hexagonal Mn<sub>2</sub>Pb [P6<sub>3</sub>/mmc] | DFT (PBEsol) | theoretical density: 10.73 g/cm³ | mean nearest-neighbour (NN) spacing: 2.664 Å | a: 4.538 Å | c: 5.501 Å | mean nearest-neighbour (NN) distance of manganese for a coordination number of 11: 2.875 Å
In2Sc5TiAg4 [I4/mmm] | SevenNet-0 (machine-learned potential) (remark: doubtful: it relaxed to a cell whose proportions differ from the given one's by over 8%) | transverse elastic wave velocity in the polycrystal: 1.458 km/s | Debye temperature from elastic wave velocities: 179.2 K